{"formula": "FeHfNS2", "sg": "P-3m1", "xc": "r²SCAN+rVV10", "remark": "the magnetic order is undecided", "net magnetization [μB per atom]": 0.00}
{"formula": "Rh2CCl2", "sg": "P-3m1", "xc": "r2SCAN", "remark": "the magnetic order is undecided", "net magnetization [μB per atom]": 0.21}
{"formula": "YAg2ScO4", "sg": "Pbcm", "xc": "r2SCAN", "net magnetization [μB per atom]": 0.00}
{"formula": "Al2Mo4O9", "sg": "P-3c1", "xc": "HSE06", "net magnetization [μB per atom]": 0.00}
{"formula": "YFeSi", "sg": "Pnma", "xc": "PBEsol", "remark": "the magnetic order is undecided", "net magnetization [μB per atom]": 0.00}
{"formula": "CdZnGeO3", "sg": "P21/c", "xc": "r2SCAN", "net magnetization [μB per atom]": 0.00}
{"formula": "K2VMnH6", "sg": "Fm-3m", "xc": "r2SCAN", "net magnetization [μB per atom]": 0.80}
{"formula": "Mn4Al9", "sg": "P63/mmc", "xc": "r2SCAN", "remark": "the magnetic order is undecided", "net magnetization [μB per atom]": 0.00}